Formula & Case & Method & Remark & Mean phonon-defect scattering rate from the mass change alone (2 THz) [ns⁻¹] & Mean phonon-defect scattering rate from the mass change alone (3 THz) [ns⁻¹] & Mean phonon-defect scattering rate from the mass change alone (4 THz) [ns⁻¹] & Mean phonon-defect scattering rate from the mass change alone (6 THz) [ns⁻¹] & Mean phonon-defect scattering rate from the mass change alone (8 THz) [ns⁻¹] & Mean phonon-defect scattering rate from the mass change alone (12 THz) [ns⁻¹] \\
\hline
4H-SiC & Si-site Sn, polytype 4H, site Si_h, charge state 0, N_def = 1E20 cm^-3 & HSE06 (partly with r2SCAN force constants) + T-matrix and Boltzmann transport & the same calculation in r2SCAN missed its lab check; from a small supercell, whose images affect the defect strongly & 0.96 & 7.5 & 52 & 330 & 79 & 66 \\